Calculated properties

We ran r²SCAN on the (101) surface of LiAg3 in I4/mmm and found that its electron work function is 3.3 eV.
When the PtSi₂(1 0 1) surface in Pnnm, orthorhombic is calculated with r²SCAN, the electron work function is 4.7 eV.
When the (010) surface of TiIr3O8 in Immm is calculated with r²SCAN, the electron work function is 6.0 eV.
We ran r²SCAN on a (112̄0) slab of TiGe₂ (titanium digermanide) in P6₂22, hexagonal and found that its electron work function is 4.0 eV.